Computed values

Task: estimate the r2SCAN+rVV10 result for the rhombohedral Bi(01-12)/rhombohedral AgInO2(01-12) interface.
Answer: shortest distance across the interface 2.49 angstrom and interfacial dipole -0.41 eV

Task: estimate the r2SCAN+rVV10 result for the hexagonal CuS(0001)/rhombohedral RbNdO2(0001) interface.
Answer: shortest distance across the interface 3.45 angstrom and interfacial dipole 3.29 eV

Q: What does r2SCAN+rVV10 give for Pm-3m PrMg(110) on C2/c SrAl4O7(110)?
A: The shortest distance across the interface is 2.29 angstrom and the interfacial dipole is 1.06 eV.

Q: What does r2SCAN+rVV10 give for the TiSi2(111) (Fddd)/orthorhombic BaZnF4(110) interface?
A: The shortest distance across the interface is 1.69 angstrom and the interfacial dipole is -0.16 eV.

Q: What does r2SCAN+rVV10 give for the cubic SrTl(110)/orthorhombic CaSc2O4(001) interface?
A: The shortest distance across the interface is 2.54 angstrom and the interfacial dipole is 0.43 eV.

Task: estimate the r2SCAN+rVV10 result for the hexagonal MnBi(10-10)/stannite Cu2CdGeTe4(110) interface.
Answer: shortest distance across the interface 2.59 angstrom and interfacial dipole -0.46 eV

Q: What does r2SCAN+rVV10 give for the hexagonal SrAg5(0001)/tetragonal Cu2CdGeSe4(103) interface?
A: The shortest distance across the interface is 2.48 angstrom and the interfacial dipole is -1.36 eV.

Q: What does r2SCAN+rVV10 give for the CsCl-type PrCd(110)/cubic Mg2Ge(110) interface?
A: The shortest distance across the interface is 2.79 angstrom and the interfacial dipole is -0.33 eV.

Q: What does r2SCAN+rVV10 give for the cubic YH2(110)/α-BiNbO4(010) interface?
A: The shortest distance across the interface is 2.08 angstrom and the interfacial dipole is -0.89 eV.

Task: estimate the r2SCAN+rVV10 result for Pm-3m Ti3InN(110) on I-42d ZnGeAs2(101).
Answer: shortest distance across the interface 2.58 angstrom and interfacial dipole -1.20 eV

Task: estimate the r2SCAN+rVV10 result for the trigonal SiTe2(01-11)/cubic GeTe(100) interface.
Answer: shortest distance across the interface 2.66 angstrom and interfacial dipole 0.02 eV

Q: What does r2SCAN+rVV10 give for P42/mnm CrO2(100) on Ia-3 Y2O3(110)?
A: The shortest distance across the interface is 1.77 angstrom and the interfacial dipole is 2.58 eV.

Q: What does r2SCAN+rVV10 give for the hexagonal WN(0001)/rhombohedral LiCoO2(0001) interface?
A: The shortest distance across the interface is 2.19 angstrom and the interfacial dipole is 4.94 eV.

Q: What does r2SCAN+rVV10 give for the CsCl-type NdZn(100)/tetragonal WO3(001) interface?
A: The shortest distance across the interface is 2.14 angstrom and the interfacial dipole is -2.98 eV.

Task: estimate the r2SCAN+rVV10 result for Pnma Ni2Ge(001) on P2/c ZnWO4(110).
Answer: shortest distance across the interface 1.88 angstrom and interfacial dipole -1.51 eV

Task: estimate the r2SCAN+rVV10 result for the fluorite-type DyH2(111)/hexagonal MoTe2(0001) interface.
Answer: shortest distance across the interface 3.03 angstrom and interfacial dipole -1.10 eV